[PET-OMAD-S (machine-learned potential)] copper mercury gallium selenide CuHg2GaSe4 [Cm, No. 8] (remark: without LO-TO splitting): top zone-centre optical mode = 231 cm-1
[AK13] CdSeSnTe [P63mc, No. 186] (remark: doubtful): average electronic part of the relative permittivity = 7.655, mean long-wavelength refractive index = 2.767
[HSE06] sodium tantalum fluoride NaTaF6 [R-3m, No. 166]: ΔHf = -3.20 eV atom⁻¹
[HSE06] Ag-Zn compound Ag7Zn3 [C2/m, No. 12]: calculated energy band gap = 0.00 eV